Simulation summary

Calculations on a Cu5Pd7(1 0 0) slab [C2/m] (10.8 Å slab) with hybrid DFT (HSE06) yield a WF of 4.8 eV. With DFT (r2SCAN), we obtain for Al3Cu2CoZrSc2 [Amm2] a near-Fermi-level density of states (DOS, window half-width ≈ 0.2 eV) of 0.879 states/eV per atom. Calculations on Fr2TaCl6 [Fm-3m] with DFT-PBEsol (remark: without LO-TO splitting) yield a highest Γ-point phonon frequency of 332 cm-1. Calculations on substitutional Pb on the Sn site (Pb_Sn) (site 2 of 2) in Sn2CuSb3 [Cc] (site fraction 1/12) with PET-MAD-S 1.6 (machine-learned potential) yield an energy of substitution of 0.2 eV. With hybrid DFT (HSE06), we obtain for an AlLiSi2O6(0 0 1) slab [C2/c] (9.8 Å slab) a valence band maximum below the vacuum level of 7.4 eV. With DFT-PBEsol, we obtain for a neutral Ga-on-Mn antisite in Mn6FeGaN2 [Fm-3m] (40-atom cell) (remark: doubtful) a near-Fermi-level density of states (DOS, window half-width ≈ 0.4 eV) of 0.948 states/eV per atom, a spin polarization ratio near the Fermi energy of -3.86 %, a net spin magnetisation per cell of 1.507 μ_B and a highest spin magnetic moment among all atomic sites of 2.539 μ_B. With hybrid DFT (HSE06), we obtain for CaCd2TeO6 [R3] a volume of 13 A^3/atom. With hybrid DFT (HSE06), we obtain for Ni6ZrSi4 [P-6m2] a near-Fermi-level density of states (DOS, window half-width ≈ 0.4 eV) of 0.351 states/eV per atom. Calculations on substitutional Li on the Ag site (Li_Ag) in Al7AgCa2 [P-4m2] (site fraction 1/4) with DFT-PBEsol yield an energy of substitution of 0.4 eV. With hybrid DFT (HSE06), we obtain for a LuKO2(11-20) slab [R-3m] (10.1 Å slab) an electron affinity χ of 1.1 eV. Calculations on a neutral missing Ag atom (V_Ag) in Al7Ag2Y2Sr [C2/m] (pure-element reservoirs, 36-atom supercell) with r2SCAN+SOC (remark: doubtful: it includes the strain energy of another functional's geometry) yield a formation energy of 1.0 eV. With GAM, we obtain for La4AgAl [P4/mmm] (remark: doubtful: it includes the strain energy of another functional's geometry) a formation energy per atom of -0.1 eV per atom. Calculations on Y2CuAgSe4 [Pm] with hybrid DFT (HSE06) yield a calculated band-gap energy of 2.3 eV. With PET-OMAD-S (machine-learned potential), we obtain for a neutral missing Pt atom (V_Pt) (next to 10 Pt and 2 Sb) in Pt7Sb [Fm-3m] (supercell size: 32 atoms, chemical potential limit: Pt-rich) a formation energy of 0.7 eV. With HISS, we obtain for a (100) thin film of indium(III) phosphide (~14 Å thick) a valence band maximum below the vacuum level of 6.0 eV. Calculations on substitutional Sn on the Ti site (Sn_Ti) in tialite (aluminium titanate) (site fraction 1/6) with optB86b-vdW (remark: doubtful: it includes the strain energy of another functional's geometry) yield an energy of substitution of 4.7 eV. Calculations on CaMgS2O8 [P-3m1] with rSCAN (remark: doubtful: it includes the strain energy of another functional's geometry) yield a formation energy per atom of -2.2 eV per atom. Calculations on BaAu3Si [P4/nmm] with DFT-PBEsol yield a near-Fermi-level density of states (DOS, window half-width ≈ 0.4 eV) of 0.425 states/eV per atom. Calculations on Al2Ga2NP3 [Cm] with DFT (LDA) (remark: doubtful: it includes the strain energy of another functional's geometry) yield a formation energy per atom of -0.6 eV per atom. With optB88-vdW, we obtain for substitutional Hg on the Ga site (Hg_Ga) (4-fold site) in Ga3Pd4La2Si [C222] (site fraction 1/9) a near-Fermi-level density of states (DOS, window half-width ≈ 0.4 eV) of 0.578 states/eV per atom. With DFT-PBEsol, we obtain for the (001) surface of CrPd2Au6 [C2/m] (12.1 Å film) (remark: not the ground state) a near-Fermi-level density of states (DOS, window half-width ≈ 0.2 eV) of 0.546 states/eV per atom, a spin polarization ratio near the Fermi energy of 39.46 % and a highest spin magnetic moment among all atomic sites of 3.369 μ_B. With MACE-MPA-0+D3(BJ) (machine-learned potential), we obtain for CdZnCu4Ge2S2Se6 [Cm] a polycrystalline transverse sound velocity of 1.977 km s⁻¹ and a Debye temperature from elastic constants of 238.6 K. With r2SCAN+rVV10, we obtain for Pb substituting for Cu in Cu2ZnGeTe4 [I-42m] (1 in 8) an energy of substitution of 1.4 eV. With hybrid DFT (HSE06), we obtain for an Ag2SrTe2(0 0 1) slab [C2/c] (10.1 Å slab) a surface energy per unit area of 0.1 J/m².